[r²SCAN+rVV10] bare Si(100), with buckled dimers (p(2×2)), N atom (in C2H6N; bonded to 2 C, and to Si of the surface) of reacted SiH3(NMe2) (split into SiH3 (on Si) and C2H6N (on Si)), coverage 0.85 per nm² (remark: other products may be lower): d_N-C = 1.45 Å, N–Si(surf) bond length = 1.73 Å, height h above the top non-H atom of the adsorbate-free slab = 1.4 Å
[r²SCAN+rVV10] Mo(110) with half a monolayer of O adsorbed at three-fold hollows in a (2×1) pattern, N atom (bonded to 2 C and Hf; one of 2 alike) of intact adsorbed Hf(NMe2)4, coverage 0.89 × 10¹⁴ cm⁻² (remark: partly dissociated, with a bond stretched by over 18%; at best metastable, as a reacted form is lower): d_N-C = 1.45 Å, d_N-Hf = 2.05 Å, height h above the top non-H atom of the adsorbate-free slab = 3.1 Å
[r²SCAN+rVV10] H-terminated Si0.5Ge0.5(100)-(2×1) (one H per dimer atom), N atom (in C9H24HfN3; bonded to 2 C and Hf; one of 3 alike) of the adsorbed product of the step Si-H* + Hf(NEtMe)4 → Si-Hf(NEtMe)3* + HNEtMe, coverage 0.82 × 10¹⁴ cm⁻² (remark: one random arrangement of the alloy; the product may have lower forms): d_N-C = 1.45 Å, d_N-Hf = 2.00 Å, height h above the top non-H atom of the adsorbate-free slab = 3.0 Å
[r²SCAN+rVV10] hydroxylated (-111) surface of monoclinic ZrO2 with 4.5 bridging OH groups per nm², N atom (in C6H18HfN3; bonded to 2 C and Hf) of the adsorbed product of the step O-H* + Hf(NMe2)4 → O-Hf(NMe2)3* + HNMe2, coverage 0.75 × 10¹⁴ cm⁻² (remark: the product may have lower forms): d_N-C = 1.45 Å, d_N-Hf = 2.07 Å, height h above the top non-H atom of the adsorbate-free slab = 3.2 Å